Calculated properties

EAM (force field) gives Zr2TaAu [Ama2] a modulus of rigidity (Hill average) of 32.35 GPa, an E_Hill of 89.71 GPa, a maximum phonon frequency at Γ (simulation cell) of 286.4 cm^-1 and a Zr3Au–Ta3Au mixing energy (Pm-3n endmembers as reference) of -50.36 meV per atom. DFT (PBE) predicts that a neutral Li interstitial in CdHgSSe [P3m1] (36-atom cell, from the pure elements) has an energy of formation of -0.97 eV. DFT-LDA predicts that ZrB2 [#65] has a DOS within ~0.4 eV of EF of 0.099 states/eV per atom. HSE03 predicts that a neutral selenium vacancy defect in a sheet of WSe2 (36-atom supercell) has a calculated maximum bandgap in the neighbourhood of the Fermi energy of 1.596 eV and a calculated gap between the highest occupied and lowest unoccupied levels of 1.596 eV. LDA+U predicts that titanium-site zirconium in Li2TiSiO5 [#129] (1 out of 4) has a calculated maximum bandgap in the neighbourhood of the Fermi energy of 3.580 eV and a calculated gap between the highest occupied and lowest unoccupied levels of 3.580 eV. DFT (PBE) predicts that monoclinic Ga2S3 has an enthalpy of formation of -0.68 eV per atom. Measurements on Ga2S3 (Cc) find a formation enthalpy of -516.3 kJ/mol (298 K). PBE+D3(BJ) gives a two-dimensional (2D) nanosheet of 4H-SnS2 [#186] (number of layers: 2) an energy of cleavage of 0.33 J/m². DFT (PBEsol) gives a (001) slab of Cu3Al2 (approximately 10 Å in thickness, {103}-oriented in the parent tetragonal frame, indium in place of the outermost aluminum) (remark: doubtful) a DOS within ~0.2 eV of EF of 0.329 states/eV per atom. DFT (PBEsol) gives HfW3O8 [#1] an enthalpy of formation of -2.21 eV per atom. PET-OMAD-S (machine-learned potential) predicts that a neutral nitrogen self-interstitial in Ga4P3N [#215] (32-atom supercell, referenced to the pure elements) has an energy of formation of 1.51 eV. DFT-LDA gives a neutral antimony vacancy defect in zinc-blende InSb [#216] (antimony-rich, 32 atoms/cell) (remark: doubtful: it includes the strain energy of another functional's geometry) an energy of formation of 2.77 eV. DFT (r2SCAN) predicts that a neutral oxygen self-interstitial in YScSi2O7 [#5] (33-atom supercell, referenced to the pure elements) has an energy of formation of 1.76 eV.